First-principles data

[HSE] monoclinic Fe₃Ir₈ in C2/m: density of states within about 0.4 eV of the Fermi level = 0.482 states/eV per atom, spin polarisation near the Fermi level = 5.19 %, largest spin moment on one atom = 3.513 μB
[BLYP+D3(BJ)] monoclinic SrCa₅O₆ in C2/m (remark: doubtful: it includes the strain energy of another functional's geometry): energy of formation = -3.54 eV per atom
[GGA-PBEsol] monoclinic RbInBr₂ in C2/c: transverse speed of sound in a polycrystal = 0.919 km/s, elastic Debye temperature = 92.37 K
[TM] tetragonal SrIrPdGa₂ (100) surface in P4/nmm, film 8.7 angstroms in thickness (remark: doubtful: it includes the strain energy of another functional's geometry): surface energy = 1.25 J/m²
[LDA+SOC] tetragonal Ta₄Pt₅Zn in P4/mmm: density of states within about 0.4 eV of the Fermi level = 0.523 states/eV per atom
[HSE12s] tetragonal Ir₄Co (110) surface in I4/m, film 8.4 angstroms in thickness (remark: doubtful: it includes the strain energy of another functional's geometry): surface energy = 3.37 J/m²
[HSE] tetragonal TaNi₇As₂ in I4/mmm, V_{Ta}⁰, cell size N_atoms = 50: density of states within about 0.4 eV of the Fermi level = 0.321 states/eV per atom
[r²SCAN] tetragonal TiFe₂Co₅ (100) surface in I4/mmm, film 9.6 angstroms in thickness (remark: doubtful): surface energy = 2.40 J/m²
[GGA-PBEsol] PtTe5 in P2/m: elastic Debye temperature = 187.0 K
[r2SCAN+D3(BJ)] trigonal TiPtS₄ in P3̄m1, Ga_{Pt}, 1 out of 6: lattice constant a = 3.481 Å, lattice constant c = 21.53 Å, mean distance from the doped site to its 6 nearest neighbours = 2.426 Å, change in volume per atom = -1.646 %
[EAM (force field)] cubic W₄Ta₇Mo₅ in P4̄3m: bulk modulus = 235 GPa
[TPSS] hexagonal Zr₆IrSb₂ in P6̄2m, As_{Sb}, 25% As-doped: density of states within about 0.4 eV of the Fermi level = 0.806 states/eV per atom
[SCAN+rVV10] Sr2SnS3 in C2/c: volume = 26.5 Å³ per atom
[RS-DDH] MgCd2ZnS4 in I-4, neutral Zn-on-Mg antisite, 32-atom cell: calculated widest gap near the Fermi level = 2.977 eV, calculated gap between filled and empty levels = 2.977 eV
[HSE] rhombohedral Sr₃V₂O₈ (strontium orthovanadate) in R3̄m, H_{O} (2-fold site), 1 out of 16 (remark: doubtful: the cell's symmetry or starting geometry may have kept it from a lower structure): calculated widest gap near the Fermi level = 3.075 eV, calculated gap between filled and empty levels = 1.107 eV [experiment: undoped Sr3V2O8 (rhombohedral, R-3m): optical gap 3.85 eV (fundamental absorption boundary, optical absorption)]
[GGA-PBEsol] In7AlPAs7 in Pmm2, neutral P-on-In antisite (site 4 of 7), 32-atom cell, from the pure elements: defect formation energy = 2.02 eV